DFT results

[MACE-MPA-0 (machine-learned potential)] Cu3ZnS4 (P3m1): lowest Γ-point phonon frequency excluding acoustic modes (imaginary reported as negative) = 48.64 cm⁻¹
[GGA-PBEsol] ScInGaN3 (Imm2), (001) biaxial strain, ε = +1.2%: lowest Γ-point phonon frequency excluding acoustic modes (imaginary reported as negative) = 117.5 cm⁻¹, direction-averaged optical dielectric constant = 7.002, n_∞ (orientational average) = 2.646
[GGA-PBE] LaSi2 (P6/mmm), on the lattice of LaGa2: lowest Γ-point phonon frequency excluding acoustic modes (imaginary reported as negative) = 83.85 cm⁻¹
[GGA-PBE] MoSi2-type FeAl2 (I4/mmm): lowest Γ-point phonon frequency excluding acoustic modes (imaginary reported as negative) = 267.1 cm⁻¹
[GFN1-xTB (tight binding)] PbSe (lead selenide), ultrathin sheet, ε_biax = +1% in plane: lowest Γ-point phonon frequency excluding acoustic modes (imaginary reported as negative) = 28.09 cm⁻¹
[r²SCAN] hcp zinc (P63/mmc), uniaxial strain ∥ [0001]: +1%: lowest Γ-point phonon frequency excluding acoustic modes (imaginary reported as negative) = 76.56 cm⁻¹
[GGA-PBE] zircon-type hafnium silicate: lowest Γ-point phonon frequency excluding acoustic modes (imaginary reported as negative) = 144.8 cm⁻¹
[rVV10] vacancy-ordered double perovskite cesium hexachlorostannate (Fm-3m): lowest Γ-point phonon frequency excluding acoustic modes (imaginary reported as negative) = 54.45 cm⁻¹
[SevenNet-0 (machine-learned potential)] KLiNb2O6 (R3): lowest Γ-point phonon frequency excluding acoustic modes (imaginary reported as negative) = 41.29 cm⁻¹
[WC] InS (indium monosulfide), ultrathin sheet: lowest Γ-point phonon frequency excluding acoustic modes (imaginary reported as negative) = 39.84 cm⁻¹
[PET-MAD-S 1.6 (machine-learned potential)] LaAlO3 (I4/mcm), +1.5% uniaxial strain along [001]: lowest Γ-point phonon frequency excluding acoustic modes (imaginary reported as negative) = 28.16 cm⁻¹
[GGA-PBE] Pb2Ti2N3F3 (Pmmm): lowest Γ-point phonon frequency excluding acoustic modes (imaginary reported as negative) = -294.6 cm⁻¹